DFT results

Crystal	Symmetry	System	Theory	Remark	Surface energy [J m⁻²]
Ti<sub>2</sub>ZnGa(001) surface	P4/mmm	-	r²SCAN	-	2.23
defect chalcopyrite ZnGa<sub>2</sub>S<sub>4</sub>(101) surface	-	-	r2SCAN+rVV10	may be polar	0.73
TiPtAl	P63/mmc	(10-12) surface	r²SCAN	-	1.75
Mg<sub>2</sub>IrCu<sub>3</sub>(10-11) surface	R-3m	-	GGA-PBEsol	-	1.58
HfTiTa<sub>2</sub>B<sub>4</sub>(001) surface	Pmm2	-	r²SCAN	-	2.21
V<sub>32</sub>N<sub>3</sub>(103) surface	P2/m	-	r²SCAN	-	2.89
MgHf<sub>3</sub>(111) surface	Pm-3m	-	r²SCAN	-	1.76
BaTaS<sub>3</sub>(10-10) surface	P6<sub>3</sub>/mmc	-	GGA-PBEsol	-	0.29
Y<sub>2</sub>Zr<sub>2</sub>N<sub>3</sub>(101) surface	C2/m	-	r²SCAN	-	1.54
IrTaO<sub>4</sub>(211) surface	I4<sub>1</sub>md	-	r²SCAN	may be polar	1.70
Ag<sub>2</sub>PbSe<sub>3</sub>(11-3) surface	Cc	-	r2SCAN+rVV10	-	0.40
Bi<sub>5</sub>Ir<sub>2</sub>O<sub>12</sub>(20-1) surface	C2/m	-	r²SCAN	-	0.44